Calculated properties

r2SCAN meta-GGA predicts that a metal with a share of the trapped electrons at an O vacancy holding one H (charge -1; with two electrons trapped on metals) in amorphous InGaO_x (In/Ga = 1/1) (remark: such values missed their lab check, which had only other elements; a learned potential made the glass; some sites may ionize in a larger cell; some sites aren't minima in HSE06; some sites include a lasting rearrangement of the glass; most sites are probably less stable than at charge +1) has a size of the quadrupole coupling C_Q of ¹¹⁵In (mean over 36 sites where that is In) of 287 MHz, a size of the quadrupole coupling C_Q of ¹¹⁵In (lowest of 36 sites where that is In) of 122 MHz, a size of the quadrupole coupling C_Q of ¹¹⁵In (highest of 36 sites where that is In) of 503 MHz, a scatter (1σ) of the size of the quadrupole coupling C_Q of ¹¹⁵In (over 36 sites where that is In) of 88 MHz, a size of the quadrupole coupling C_Q of ¹¹⁵In (mean over the 3 sites where it's bonded to 2 O) of 419 MHz and a size of the quadrupole coupling C_Q of ¹¹⁵In (mean over the 9 sites where it's bonded to 3 O) of 282 MHz.